formula & symmetry & system & method & remark & result \\
\hline
methylated amorphous SiO$_2$ with 2.8 × 10¹⁴ Si-CH$_3$/cm² and 1.4 × 10¹⁴ OH/cm² (SiOCH model) & - & (benzene)(1,3-cyclohexadiene)ruthenium adsorbed on a full inhibitor layer of acetic acid (bound by AcOH + OH* → C2H3O2* + H2O; 0.7 per nm²), 1.45 nm² cell & r2SCAN+rVV10 & one patch of a glass that a learned potential made; the slab may have a lower form & shortest distance from the molecule's H to the surface's Si 3.00 Å; height of the precursor's Ru above the undisturbed layer's top heavy atom 1.1 Å; net Bader charge of the adsorbed molecule 0.01 e \\
rock-salt YS & - & r2SCAN structure & r2SCAN + spin-orbit coupling & - & ballistic conductance per area (across the (001) plane) 0.701 ×10¹⁵ S/m²; ballistic conductance per area (across the (110) plane) 0.759 ×10¹⁵ S/m²; ballistic conductance per area (across the (111) plane) 0.780 ×10¹⁵ S/m² \\
alpha-SnO & - & substitutional boron on the tin site, in the growth that favours it most, with chemical potentials relative to the elements of -2.13 eV for B and 0 eV for Sn & r2SCAN+rVV10 with HSE06 band edges & an unsure finite-size correction; not checked against measurements & formation energy with Fermi level at valence band top (charge +1) 1.69 eV; formation energy with Fermi level in mid gap 1.82 eV \\
β-Si$_3$N$_4$ & No. 176 & substitutional antimony on the nitrogen site, charge -1, spin 1/2, on the N site with 3 Si at a mean 1.74 Å, about Cs symmetry, nucleus: N with 3 Si at 1.73 to 1.77 Å, 3.09 Å from the atom with the most spin & HSE06 & this charge is never the stable one & isotropic ¹⁴N hyperfine coupling a 25.8 MHz; axial ¹⁴N hyperfine coupling b (A∥ = a + 2b) 1.78 MHz; quadrupole coupling eQVzz/h of ¹⁴N -2.27 MHz; field-gradient asymmetry η 0.11; net spin on the atom (in its Voronoi cell) 0.057 electrons; net s spin on the atom (in its PAW sphere) 0.008 electrons \\
surface-bound SiCl$_2$N(CH$_3$)$_2$ on silicon-terminated NiSi$_2$(111) & - & - & r2SCAN+rVV10//rev-vdW-DF2 & the same calculation in rev-vdW-DF2 missed its lab check & formation energy (against CH4(g), NH3(g), SiH4(g), HCl(g) and H2(g)) -1.17 eV \\
e + ReI$_2$ → I + ReI+ + 2e (dissociative ionization, gas phase) & - & - & r2SCAN-D4//ωB97X-D3(BJ) & not checked against measurements & thermochemical threshold energy at 0 K 10.92 eV \\
Cu + OH dissociation channel of the isolated Cu(OH) molecule & - & - & ωB97M-V//ωB97X-D3(BJ) & not checked against measurements & bond dissociation energy at 0 K 3.15 eV \\
isolated neutral Ga–Hg atom pair & - & lowest electronic state found & scalar-relativistic r2SCAN & - & highest occupied orbital energy (0.35 Å apart) -3.05 eV; highest occupied orbital energy (0.4 Å apart) -4.15 eV; highest occupied orbital energy (0.45 Å apart) -4.22 eV; highest occupied orbital energy (0.5 Å apart) -4.03 eV; highest occupied orbital energy (0.6 Å apart) -4.16 eV; highest occupied orbital energy (0.7 Å apart) -4.61 eV \\
amorphous InGaZnO$_4$ with a low mass density of 5.24 g cm⁻³ & - & In atom (bonded to 5 O; 2.67 Å from the defect) at interstitial H (charge -1; as a hydroxyl; nearest metals In at 2.5 Å, In at 2.7 Å, Zn at 2.8 Å, In at 2.8 Å and In at 3.1 Å) & HSE06 on r2SCAN geometries & such values missed their lab check, which had only other elements; a learned potential made the glass; metals trap two of the electrons, and in HSE06 such forms are almost never as stable as charge +1; includes a lasting rearrangement of the glass & quadrupole coupling C_Q of ¹¹⁵In -326 MHz \\
monolayer H-MoTe2 on a polar monolayer of α-In2Se3 & - & 2×2 on √3×√3 cells, rotated by 30°, the polar layer strained to fit, as the polar layer's dipole switches from away from H-MoTe2 to toward it & rev-vdW-DF2 with spin-orbit coupling & not checked against measurements; rough, as the gap is nearly or fully closed & change in the mean electrostatic potential at H-MoTe2's atoms relative to the polar layer's 0.762 V \\
interstitial C at the asymmetric 86° grain boundary (8 -9 1 5)/(4 -3 -1 -15) in hcp Ru & - & site ranked 44 of 84 from the most stable by a learned potential, 0.97 solute atoms per nm² & r2SCAN & - & shortest C-Ru distance 1.93 Å; Bader charge of the C solute -0.81 e; Voronoi volume of the C solute 9.1 Å³ \\
Si dangling bond (backed by three N) near the interface of SiO2 on Si3N4 (model 2) & - & 5.4 Å into the amorphous Si3N4 from interface 1 & HSE06 & one site in one model & net spin moment (charge state +1) 0.00 μB; length of the Si atom's shortest bond, to N (charge state +1) 1.625 Å; intrinsic atomic orbital (IAO) charge of the Si atom (charge state +1) 1.52 e \\